DFT results

PBEsol with the coupling to phonons run on NaPd3H2 (space group #65) finished: Sommerfeld constant γ = 5.66 mJ/(mol K²)